Simulation summary

| Formula | System | Theory | Remark | S (q = -1, from the q = -2 geometry) | Effective phonon energy ħΩ in charge state -1, along the -1/-2 configuration coordinate [meV] | S (q = -2, from the q = -1 geometry) | Effective phonon energy ħΩ in charge state -2, along the -1/-2 configuration coordinate [meV] | PL FWHM (0 K, hole capture, initial charge -2) [eV] |
|---|---|---|---|---|---|---|---|---|
| Si (silicon) | germanium substitutional neighboring a monovacancy, total spin moment of 1 μB in the -1 charge state and 0 μB in the -2 charge state, with a metastable structure in the -1 charge state | DFT (r2SCAN) | one vibration describes it poorly; one charge would lose its carrier to a band; such values missed their lab check | 14 | 14 | 17 | 16 | 0.03 |